Computed values

Q: What does r²SCAN give for Ga2Sc4YSrSi2S2 (space group Cmcm, no. 63)?
A: The density is 4.01 g/cm^3, the formation energy with respect to competing phases is 109 meV/atom, the cohesive energy of the solid is 4.79 eV atom⁻¹ and the density of states at the Fermi energy is 0.48 per eV per atom.

Task: estimate the r²SCAN+rVV10 result for ZnTl3Cl5 (space group I4/mcm, no. 140).
Answer: density 5.81 g/cm^3, formation energy with respect to competing phases -9 meV/atom and cohesive energy of the solid 3.02 eV atom⁻¹